| Formula | Case | Functional | Effective coordination number of O | Mean bond length of oxygen atoms [Å] |
|---|---|---|---|---|
| layered hexagonal ZnO co-doped with 4.17 cat% Li and 4.17 cat% Y, held flat | fully relaxed, single Zn44Li2Y2O48 SQS | r²SCAN+rVV10 | 4.4 | 2.029 |